BaAg2GeSSe3 (Cm) (-0.75% uniaxial strain along [100]) was studied in HSE, where its longest distance from Ge to its first shell of neighbours equals 2.355 Å and its mean transverse strain equals 0.191 %.

Within vdW-DF-C09, Zr4HfWN6 (C2/m) is found to have a density of states within about 0.4 eV of the Fermi level of 0.325 states/eV per atom.